Computed values

TM run on GeMnMoV in F-43m (remark: not the ground state; doubtful) finished: average DOS within approximately ±0.4 eV of the Fermi level = 0.646 states/eV per atom, spin polarization near E_F = -49.87 %, maximum spin magnetic moment on a single atom = 1.883 μB
LDA run on Bi2InSn2Tl in Pm, SL with (m, n) = (2, 2) finished: average DOS within approximately ±0.4 eV of the Fermi level = 0.502 states/eV per atom
r2SCAN+rVV10 run on AuPt2Zn in P4/mmm finished: average DOS within approximately ±0.4 eV of the Fermi level = 0.644 states/eV per atom
OFR2 run on MoPt2 in Immm finished: average DOS within approximately ±0.4 eV of the Fermi level = 0.599 states/eV per atom
r²SCAN run on Mo3W3Ge2 in R-3, 2 + 2 superlattice finished: average DOS within approximately ±0.4 eV of the Fermi level = 0.458 states/eV per atom
WC run on Pb2Pd2SSe in Pc, SL with (m, n) = (2, 2) finished: average DOS within approximately ±0.4 eV of the Fermi level = 0.330 states/eV per atom
LDA+U+SOC run on DyH3 in P63/mmc finished: average DOS within approximately ±0.4 eV of the Fermi level = 0.045 states/eV per atom, maximum spin magnetic moment on a single atom = 4.844 μB, maximum absolute m_orb over all atomic sites = 3.902 μB
r²SCAN run on A15 AuV3 finished: average DOS within approximately ±0.4 eV of the Fermi level = 1.297 states/eV per atom